First-principles data

Task: estimate the DFT (PBEsol) result for fcc Rh Σ27 (1 -4 1)/(-11 -4 5) asymmetric grain boundary (θ = 35.4°) with interstitial O (number 46 of 146 candidate sites, most stable first, ranked by a machine-learned force field, solute areal density 1.09 nm⁻²) (remark: not checked against measurements).
Answer: energy change on moving the solute from its most stable site in bulk Rh to this site (negative if bound) -1.35 eV